Simulation summary

With HSE06 ΔSCF on r2SCAN geometries, we obtain for Cu on Ga's site next to N on As's site in zinc-blende GaAs in F-43m (charge -2, atom: Cu with 1 N at 2.10 Å and 3 As at 2.46 to 2.47 Å, part of the defect) (remark: such values missed their lab check, which had only other elements; one k-point can split like atoms by about 0.3 eV) a core-level Cu 2p binding-energy shift (relative to Cu on Ga's site at charge -2) of -0.27 eV.